DFT results

Within LDA, tetragonal CaMgGa3 (100) (I-4m2) (8.5 Å film) is found to have a work function φ of 3.87 eV.

Within PBEsol, tetragonal WNi3Zn2 (101) (P4/mmm) (7.7 Å film) is found to have a work function φ of 4.53 eV.